Computed values

Calculations on In3Ga2As5 [R3m] with PET-OMat-S (machine-learned potential) yield a formation energy of -0.25 eV atom⁻¹. Calculations on Ti2VMoN2 [Imm2] with PBEsol yield a vL (polycrystal) of 7.337 km/s, a transverse acoustic velocity vT in polycrystalline form of 3.935 km/s and a Debye temperature (elastic) of 576.5 K. Calculations on ordered GaAs0.2Sb0.8 [R3m] with PET-OMAD-S (machine-learned potential) yield a min. optical phonon freq. at Γ (imag. as negative) of 31.67 cm^-1. With PBEsol, we obtain for MnCo [Pm-3m] (+3.6% biaxial strain in the (110) plane) a V/N of 11.6 Å³ per atom. Calculations on Co4IrNi3 [C222] with r²SCAN yield a mean Ni–neighbor distance (12 nearest neighbors) of 2.512 Å. Calculations on Zn2Hg2Se2STe [Pm] with rVV10+U yield a mixing enthalpy with respect to Pm Hg4Se2STe and Pm Zn4Se2STe of 8.042 meV per atom. With WC, we obtain for Al2Au2Sr [I4/mmm] a density of states within about 0.2 eV of the Fermi energy of 0.501 states/eV per atom. With MACE-MPA-0 (machine-learned potential), we obtain for Ni2RhTa [I4/mmm] a G_Hill of 109.6 GPa, a VRH-averaged elastic modulus E of 286.4 GPa, a c11 of 370.9 GPa, a c12 of 232.6 GPa, a c13 of 179.3 GPa and a c33 of 319.9 GPa.